DFT results

LiHSO4 (P21/c, monoclinic)
functional: r²SCAN+rVV10
energy above the convex hull: 0.0 meV atom⁻¹
cohesive energy Ec: 4.30 eV atom⁻¹
density ρ: 2.28 g cm⁻³
expt.: density = 2.123 g/cm³ (given as specific gravity)

La2TeS2 (P-3m1, trigonal)
functional: r²SCAN+rVV10
energy above the convex hull: 0.0 meV atom⁻¹
cohesive energy Ec: 5.77 eV atom⁻¹
density ρ: 5.18 g cm⁻³
SOC-corrected formation energy: -2.342 eV atom⁻¹

BaMn(AsO4)2 (C2/m)
functional: r²SCAN+U
energy above the convex hull: 3 meV atom⁻¹
density ρ: 4.65 g cm⁻³

LaMg2ZnP3 (P63/mmc, hexagonal)
functional: r2SCAN
energy above the convex hull: 0.0 meV atom⁻¹
cohesive energy Ec: 3.71 eV atom⁻¹
density ρ: 3.61 g cm⁻³

RbSmTe2 (R-3m, rhombohedral)
functional: r²SCAN+rVV10
remark: 4f levels left out
energy above the convex hull: 0.0 meV atom⁻¹
density ρ: 5.37 g cm⁻³
SOC-corrected formation energy: -1.655 eV atom⁻¹

CuAlCr4Te8 (F-43m, cubic)
functional: r²SCAN+rVV10
energy above the convex hull: 0.0 meV atom⁻¹
cohesive energy Ec: 3.51 eV atom⁻¹
density ρ: 6.06 g cm⁻³
SOC-corrected formation energy: -0.433 eV atom⁻¹

AgSnO(PO4) (C2/c)
functional: r2SCAN
energy above the convex hull: 30 meV atom⁻¹
cohesive energy Ec: 4.76 eV atom⁻¹
density ρ: 5.64 g cm⁻³
SOC-corrected formation energy: -1.790 eV atom⁻¹

Rb2Li2GeO4 (P-1, triclinic)
functional: r2SCAN
energy above the convex hull: 0.0 meV atom⁻¹
cohesive energy Ec: 4.20 eV atom⁻¹
density ρ: 3.96 g cm⁻³